NiPdSi (space group P-62m) was studied in r²SCAN (remark: the crystal is unstable), where its ΔE_rxn for releasing Ni(s) equals 0.71 eV per Ni atom.